First-principles data

formula & case & theory & remark & net spin moment of the cell at charge -1 [Bohr magnetons] & nearest Si–Si spacing across the vacancy for q = -1 [Å] & largest atomic Hirshfeld spin population, on Si, charge state -1 [Bohr magnetons] \\
\hline
C vacancy near the interface of SiO$_2$ on the polar faces of 4H-SiC (model 3) & 0.7 Å inside 4H-SiC from interface 2, where its C face (000-1) meets SiO$_2$, site bonded to 4 Si & HSE06 & one site in one model & 1 & 2.45 & 0.23 \\